Compound	System	Method	Remark	Ionization energy [eV]
S$_2$Sn	nanosheet	r²SCAN	-	7.1
BrPW	nanosheet	r²SCAN	doubtful	6.3
ordered Ge$_{0.5}$Sn$_{0.5}$SSe	nanosheet, uniaxial Δa/a$_0$ = -1.2%, with a the shortest lattice vector	HSEsol	-	6.4
CrSBr	sheet	LDA	-	5.6
BiSSbTe$_2$	nanosheet, in-plane ε$_{xx}$ = ε$_{yy}$ = +3%	HSE06@PBE	doubtful	5.6
Cl$_3$Y	nanosheet, cell parameters taken from InCl$_3$	PW91	-	8.3
Mo2SeS3	sheet, -0.8% biaxial strain in its plane	PW91	-	5.8
InBCO	sheet	LDA	doubtful	7.9
BN	sheet	PW91	-	5.9
MoO3	sheet	revTPSS	-	8.5
GeC	sheet, +1.6% uniaxial strain along a shortest lattice vector	PBEsol	-	4.9
PbSe	sheet, +1.2% biaxial strain in its plane	PBEsol	-	4.6
HgPbSe$_2$	nanosheet, in-plane ε$_{xx}$ = ε$_{yy}$ = +0.75%	LDA	-	5.8
ordered GaTe$_{0.25}$Se$_{0.625}$S$_{0.125}$	nanosheet	LAK	doubtful	5.8
ordered Sn$_{0.5}$Ge$_{0.5}$Sb$_2$Te$_4$	nanosheet, in-plane ε$_{xx}$ = ε$_{yy}$ = +4%	HSE06	-	5.1
BiSbSeTe$_2$	nanosheet	PBE+D3(BJ)	-	5.1
MoTe2	sheet	r²SCAN	-	5.1
ordered HfSe$_{1.5}$S$_{0.5}$	nanosheet, +1.6% uniaxial strain along the shortest lattice vector, other dimensions fixed	PBE0@PBE	-	6.4
ordered Sn$_{0.5}$Ge$_{0.5}$Se	nanosheet, in-plane ε$_{xx}$ = ε$_{yy}$ = +2.4%	HSEsol	-	5.4
W2SSe3	sheet, +2% uniaxial strain in its plane, at right angles to a shortest lattice vector	r²SCAN	doubtful	5.3
GeSb2Se4	sheet, -0.75% biaxial strain in its plane	rev-vdW-DF2	doubtful	5.8
BiCl3	sheet, on the lattice of YCl3	HSEsol	-	8.4
ordered Mo$_{0.25}$W$_{0.75}$Se$_2$	nanosheet, in-plane ε$_{xx}$ = ε$_{yy}$ = +1%	LAK	-	5.4
GeS$_3$Se$_3$Sn$_2$	nanosheet	HSEsol	doubtful	6.8